compound, symmetry, system, method, remark, result
Ta5Hf4Ni, P4/mmm, -, PET-OMat-S (machine-learned potential), without LO-TO splitting, top zone-centre optical mode 145 cm^-1
Sb4S2TeSeCl4, "Cm, no. 8", -, PET-OMat-S+D3(BJ) (machine-learned potential), doubtful: it relaxed to a cell whose proportions differ from the given one's by over 8%, Voigt–Reuss–Hill shear modulus 10.49 GPa; isotropic Young's modulus in the Voigt–Reuss–Hill (VRH) scheme 27.20 GPa; VRH Poisson's ratio 0.296
CoAlCl6, "C2/c, no. 15", -, optB88-vdW, -, relative energy vs. C2 ordering -0.066 meV per atom
K5HCl4, "R-3m, no. 166", -, PET-MAD-S 1.6 (machine-learned potential), -, Voigt–Reuss–Hill shear modulus 11.02 GPa; isotropic Young's modulus in the Voigt–Reuss–Hill (VRH) scheme 27.34 GPa; elastic tensor component C11 30.76 GPa; elastic tensor component C12 9.60 GPa; elastic tensor component C13 12.15 GPa; elastic tensor component C33 28.28 GPa
Ca3Ni8In, "R3m, no. 160", at 5 gigapascals, SG4, -, volume per atom 13.8 Å³/atom
Ni4B3, Pnma, at 6 GPa, SCAN, -, computed bandgap 0.00 eV
AgInMnTe2, "I-4m2, no. 119", -, DFT-r2SCAN, doubtful: it includes the strain energy of another functional's geometry, E_form -0.29 eV/atom
AsF3, "Ama2, no. 40", -, GW (G0W0@r²SCAN), -, strong-absorption onset (α = 10 μm⁻¹) 9.440 eV; extinction coefficient k at 589 nm 0.000